Calculated properties

formula & symmetry & method & result \\
\hline
CuRh2Te4 & Fd-3m & MACE-MPA-0 (machine-learned potential) & longitudinal speed of sound in a polycrystal 3.760 km/s; transverse speed of sound in a polycrystal 1.693 km/s; elastic Debye temperature 196.6 K \\
WRu6 & Immm & WC & density of states within about 0.2 eV of the Fermi level 0.999 states/eV per atom \\
Ag3 Cr1 Te4 & Ima2 & HSE06 & largest spin moment on one atom 3.499 μB \\
Cu1 Ga2 La1 Pt4 & C2/m & SevenNet-l3i5 (machine-learned potential) & bulk modulus 136 GPa \\